Simulation summary

Compound; Space group; System; Theory; Remark; Result
Bi3Se4Br; C2/m; -1.6% strain applied along the [010] axis; GFN1-xTB (tight binding); -; "E_strain 1.329 meV/atom; uniaxial stress (+ tensile, − compressive) -1.068 GPa"
Mg2ZnO3; P3m1; +0.8% isotropic strain within the (0001) plane; rigid-ion Morse (force field); -; "E_strain 0.610 meV/atom; mean in-plane stress σ∥ (positive = tensile) 0.982 GPa"
CuAu-ordered Ga0.5Al0.5N; -; -3% strain applied along the [001] axis; DFT (PBE); -; "E_strain 5.049 meV/atom; uniaxial stress (+ tensile, − compressive) -4.628 GPa"
CdZnS2; P3m1; +2% biaxial strain in the (0001) plane, other dimensions held; PET-MAD-S 1.6 (machine-learned potential); -; "E_strain 7.582 meV/atom; mean in-plane stress σ∥ (positive = tensile) 2.612 GPa"
WMoO5; Amm2; -1% isotropic strain within the (100) plane; MACE-MPA-0 (machine-learned potential); -; "E_strain 3.334 meV/atom; mean in-plane stress σ∥ (positive = tensile) -3.812 GPa"
monoclinic Na2CO3; -; +1.2% isotropic strain within the (001) plane; DFT (PBE); -; "E_strain 0.957 meV/atom; mean in-plane stress σ∥ (positive = tensile) 1.268 GPa"
GeSSe; P3m1; -1.6% biaxial strain in the (0001) plane; SevenNet-l3i5+D3(BJ) (machine-learned potential); -; "E_strain 4.781 meV/atom; mean in-plane stress σ∥ (positive = tensile) -2.431 GPa"
ordered GeS0.5Se0.5; -; 2D sheet, ε_biax = +4.8% in plane; DFT (PBE); -; "E_strain 23.31 meV/atom; average in-plane stress σ2D (+ tensile, − compressive) 1.727 N/m"
NbTi3Ge4; Pmmm; applied [100]–[001] shear of +3%; PET-OMat-S (machine-learned potential); -; "E_strain 6.468 meV/atom; shear stress τ 4.222 GPa"
ordered MoSe1.5Te0.5; P3m1; +0.5% strain applied along the [11-20] axis; SevenNet-0+D3(BJ) (machine-learned potential); -; "E_strain 0.143 meV/atom; uniaxial stress (+ tensile, − compressive) 0.430 GPa"
PdNiGeSi; Pm; +4.5% biaxial strain in the (001) plane, other dimensions held; SevenNet-0 (machine-learned potential); doubtful: it relaxed to a cell whose proportions differ from the given one's by over 8%; "E_strain 42.39 meV/atom; mean in-plane stress σ∥ (positive = tensile) 6.454 GPa"
Ga2SeS; P3m1; +2% uniaxial strain along [1-100]; PBE+D3(BJ); -; "E_strain 2.415 meV/atom; uniaxial stress (+ tensile, − compressive) 1.780 GPa"
PbTiBr6; -; 2D sheet, uniaxial ε = +1.6% along the shortest lattice translation; MACE-MPA-0 (machine-learned potential); -; "E_strain 0.328 meV/atom; uniaxial membrane stress (negative in compression) 0.113 N/m"
GaSe; I4/mcm; -1.2% uniaxial strain along [110]; MACE-MPA-0 (machine-learned potential); -; "E_strain 0.542 meV/atom; uniaxial stress (+ tensile, − compressive) -0.601 GPa"
cubic CdSe; F-43m; -1% strain applied along the [110] axis; rVV10; -; "E_strain 0.416 meV/atom; uniaxial stress (+ tensile, − compressive) -0.381 GPa"
ordered ZnS0.5Te0.5; P-4m2; -2.25% isotropic strain within the (110) plane; PET-OMAD-S (machine-learned potential); -; "E_strain 5.882 meV/atom; mean in-plane stress σ∥ (positive = tensile) -1.812 GPa"
ordered Sn0.3Si0.7; I-4m2; -1.5% strain applied along the [001] axis; GFN1-xTB (tight binding); -; "E_strain 1.069 meV/atom; uniaxial stress (+ tensile, − compressive) -0.921 GPa"
WMoO6; Imma; +0.5% uniaxial strain along [010]; DFT (PBEsol); -; "E_strain 0.414 meV/atom; uniaxial stress (+ tensile, − compressive) 2.341 GPa"
ordered Sn0.25Ge0.75; P3m1; +1.2% strain applied along the [0001] axis; PET-OMAD-S (machine-learned potential); -; "E_strain 1.140 meV/atom; uniaxial stress (+ tensile, − compressive) 1.157 GPa"
GaAlAsSb; P3m1; +3.6% strain applied along the [1-100] axis; PET-MAD-S 1.6 (machine-learned potential); -; "E_strain 8.869 meV/atom; uniaxial stress (+ tensile, − compressive) 3.009 GPa"
MgZn5O6; P-4m2; [100] axis strained by +1.5%, remaining dimensions unchanged; DFT (PBE); -; "E_strain 1.648 meV/atom; uniaxial stress (+ tensile, − compressive) 3.076 GPa"
Fe2Co3Cu3; P4mm; +3.6% biaxial strain in (001), no Poisson relaxation; DFT (PBE); doubtful; E_strain 28.19 meV/atom
TiBr4; C2/c; +2.4% isotropic strain within the (001) plane; PBE+D3(BJ); -; "E_strain 1.608 meV/atom; mean in-plane stress σ∥ (positive = tensile) 0.444 GPa"
GaAl2B2N5; Cm; +1% strain applied along the [001] axis; DFT (PBEsol); -; "E_strain 0.873 meV/atom; uniaxial stress (+ tensile, − compressive) 3.406 GPa"
zinc blende ZnS; F-43m; -2% isotropic strain within the (111) plane; DFT (PBEsol); -; E_strain 8.281 meV/atom
InSe; I4/mcm; -3% strain applied along the [001] axis; rev-vdW-DF2; -; "E_strain 5.062 meV/atom; uniaxial stress (+ tensile, − compressive) -1.918 GPa"
VNbO4; I-4m2; -0.5% isotropic strain within the (001) plane; MACE-MPA-0 (machine-learned potential); -; "E_strain 0.504 meV/atom; mean in-plane stress σ∥ (positive = tensile) -1.237 GPa"
ordered Sc0.5Ga0.5N; P4/mmm; -2.4% strain applied along the [100] axis; PET-OMAD-S (machine-learned potential); -; "E_strain 8.103 meV/atom; uniaxial stress (+ tensile, − compressive) -10.60 GPa"
ZrTa2N3; C2/m; +0.75% strain applied along the [001] axis; PET-OMat-S (machine-learned potential); -; "E_strain 0.320 meV/atom; uniaxial stress (+ tensile, − compressive) 1.210 GPa"
Sn3Si3N8; Pm; +2.4% biaxial strain in the (010) plane; DFT (PBEsol); -; "E_strain 15.49 meV/atom; mean in-plane stress σ∥ (positive = tensile) 7.817 GPa"
V5B2Si T2 phase; -; +2% strain applied along the [110] axis; PET-OMAD-S (machine-learned potential); -; "E_strain 4.974 meV/atom; uniaxial stress (+ tensile, − compressive) 7.246 GPa"
BiSb3Se2Te4; Cm; +2.25% strain applied along the [010] axis; rev-vdW-DF2; -; "E_strain 2.560 meV/atom; uniaxial stress (+ tensile, − compressive) 1.102 GPa"